First-principles data

Crystal & Case & Method & Remark & Transition level above valence band of amorphous InGaZnO4 (+2/+1) [eV] & Transition level above valence band of amorphous InGaZnO4 (+2/0) [eV] \\
\hline
an O vacancy with added 2 H near the interface of amorphous SiO2 on amorphous InGaZnO4 & 1.6 Å into the amorphous SiO2 from interface 1 & HISS & one site in one model; one charge is only metastable; includes a wider rearrangement of the stack; its depth differs with its charge; the same calculation in HSE06 missed its lab check & 7.93 & 4.13 \\